formula & space group & method & result \\
\hline
MnSc$_4$S$_5$ & I4/m & r²SCAN+rVV10 & net magnetic moment μ 0.00 μB per atom \\
C2/c FeSiO$_3$ clinopyroxene & - & r²SCAN+U & maximum local magnetic moment 3.50 Bohr magnetons; J$_s$ 0.00 T; energy advantage of parallel spin alignment over the best alternative arrangement -2 meV per magnetic atom \\
Rh$_8$IrAg$_3$Zn$_{12}$ & P4/mmm & r²SCAN & formation energy per atom -0.38 eV/atom \\
CaAl$_2$SiO$_6$ & C2 & r²SCAN & calculated minimum direct band gap 5.54 eV \\